DFT results

r2SCAN+rVV10 gives layered hexagonal AlN alloyed with Lu (16.7% of the cation sublattice), flat layers imposed (lattice-matched in plane to wurtzite (0001), biaxially strained by 0%, one SQS supercell (Al40Lu8N48)) a mean net Bader charge of Al of 2.52 e, a mean net Bader charge of Lu of 1.90 e and a mean net Bader charge of N of -2.41 e.
r2SCAN+rVV10 predicts that AlN in the NaCl (B1) structure containing 33.3% lutetium on the metal sites (zero stress, one Al32Lu16N48 special quasirandom structure (SQS)) has a mean net Bader charge of Al of 2.51 e, a mean net Bader charge of Lu of 1.95 e and a mean net Bader charge of N of -2.32 e.
r2SCAN+rVV10 gives monoclinic (P21/c) HfO2 with Al on 12.5% of the cation sites and compensating vacancies on 3.12% of the O sites, with the dopants clustered on neighbouring sites (stress-free, Hf28Al4O62 cell) a mean net Bader charge of Al of 2.59 e, a mean net Bader charge of Hf of 2.71 e and a mean net Bader charge of O of -1.39 e.
r2SCAN+rVV10 gives ZB AlN containing 12.5% magnesium and 12.5% tin (cation basis) (zero stress, one Al36Mg6Sn6N48 special quasirandom structure (SQS)) a mean net Bader charge of Al of 2.49 e, a mean net Bader charge of Sn of 1.98 e, a mean net Bader charge of Mg of 1.69 e and a mean net Bader charge of N of -2.33 e.
r2SCAN+rVV10 gives wz-AlN with a cation-site La concentration of 33.3% ((0001) epitaxial film, +1% biaxial strain, alloy modeled by one Al32La16N48 SQS) a mean net Bader charge of Al of 2.47 e, a mean net Bader charge of La of 1.80 e and a mean net Bader charge of N of -2.25 e.
r2SCAN+rVV10 gives wurtzite AlN with Gd on 33.3% of the cation sites ((0001) film at 0% biaxial strain, one quasi-random Al32Gd16N48 cell) a mean net Bader charge of Al of 2.48 e, a mean net Bader charge of Gd of 1.85 e and a mean net Bader charge of N of -2.27 e.
r2SCAN+rVV10 predicts that layered hexagonal (held flat) Al0.75Sc0.25N with Mg on 18.8% of the cation sites and compensating vacancies on 6.25% of the N sites (stress-free, one quasi-random Al27Sc12Mg9N45 cell) has a mean net Bader charge of Al of 2.50 e, a mean net Bader charge of Mg of 1.69 e, a mean net Bader charge of Sc of 1.87 e and a mean net Bader charge of N of -2.33 e.
r2SCAN+rVV10 gives wurtzite AlN co-doped with Mg (4.17% of cation sites) and Zr (4.17% of cation sites) (zero stress, one Al44Mg2Zr2N48 special quasirandom structure (SQS)) a mean net Bader charge of Al of 2.50 e, a mean net Bader charge of Mg of 1.69 e, a mean net Bader charge of Zr of 2.31 e and a mean net Bader charge of N of -2.46 e.
r2SCAN+rVV10 gives layered hexagonal Al0.67Sc0.33N alloyed with Y (8.33% of the cation sublattice), flat layers imposed (zero stress, one Al28Sc16Y4N48 special quasirandom structure (SQS)) a mean net Bader charge of Al of 2.50 e, a mean net Bader charge of Sc of 1.88 e, a mean net Bader charge of Y of 1.95 e and a mean net Bader charge of N of -2.25 e.
r2SCAN+rVV10 gives rock salt AlN with Sc on 41.7% of the cation sites (stress-free, one quasi-random Al28Sc20N48 cell) a mean net Bader charge of Al of 2.52 e, a mean net Bader charge of Sc of 1.89 e and a mean net Bader charge of N of -2.26 e.
r2SCAN+rVV10 gives polar orthorhombic (Pca21) HfO2 with Al on 6.25% of the cation sites, Sc on 6.25% of the cation sites and compensating vacancies on 3.12% of the O sites (stress-free, one quasi-random Hf28Al2Sc2O62 cell) a mean net Bader charge of Al of 2.59 e, a mean net Bader charge of Hf of 2.73 e, a mean net Bader charge of Sc of 2.13 e and a mean net Bader charge of O of -1.38 e.
r2SCAN+rVV10 gives layered hexagonal AlN alloyed with Sc (16.7% of the cation sublattice), flat layers imposed (lattice-matched in plane to wurtzite (0001), biaxially strained by +2%, one SQS supercell (Al40Sc8N48)) a mean net Bader charge of Al of 2.52 e, a mean net Bader charge of Sc of 1.86 e and a mean net Bader charge of N of -2.41 e.